DFT results

bixbyite In2O3 (Ia-3), Cd on In's site, on the In site with 6 O neighbours at a mean 2.19 Å, net spin 1 μB at charge 0 and 0 μB at charge -1 by DFT (r2SCAN) (remark: the host also self-traps holes; such energies were too low in their lab check) => vertical absorption energy for exciting a valence band electron to the defect at charge 0 1.09 eV